orthorhombic ordered Hf₀.₅Ti₀.₅O₂(100) slab [Pmn2₁], 5.8 Å film by TPSS → ionization potential 7.6 eV
rhombohedral gallium(III) oxide(11-20) slab [R-3], 7.6 Å film by RPBE → ionization potential 7.6 eV
cadmium telluride, (10-10)-oriented film, about 12 Å thick by PBEsol+D3(BJ) → ionization potential 5.4 eV
rhombohedral CdInAlO₄(11-20) slab [R3m], 5.0 Å film by PBE+D3 → ionization potential 5.5 eV
SnSb₂Te₄, 2D slab by DFT-PBEsol → ionization potential 4.9 eV
monoclinic zinc metastannate(001) slab [C2/m], 22.9 Å film by PBE0+D3(BJ) → ionization potential 9.2 eV
tungsten disulphide, 2D slab by DFT-PBE → ionization potential 5.7 eV
tetragonal InTe [I4/mcm], (101) surface, 11.0 Å film by rev-vdW-DF2 → ionization potential 4.7 eV